First-principles data

When CsAgSiTe₃ (P2₁3) is calculated with HSE06, the calculated least direct gap is 2.18 eV.
When CsLi₃Mg₃Bi₂Se₂ (I4̄m2) is calculated with HSE06, the calculated least direct gap is 1.52 eV.
When LiCu₂VS₄ (P222) is calculated with HSE06, the calculated least direct gap is 2.24 eV.
We ran HSE06 on HgNb₂O₆ (Pbcn) and found that its calculated least direct gap is 4.31 eV and its calculated band gap with spin-orbit coupling is 4.26 eV.